Calculated properties

When the (310) face of Zn2VO(PO4)2 [I4cm, #108] (outermost layer O, subsurface O, O and ZnOP) is calculated with r2SCAN+U, the out-of-plane displacement of outer oxygen atoms (positive away from the slab centre) is 0.04 angstrom.
We ran r2SCAN+rVV10 on the (0001) surface of W3Se4S2 [P-6m2] (ending in Se over W, Se and S) and found that its out-of-plane displacement of outer selenium atoms (positive away from the slab centre) is 0.00 angstrom.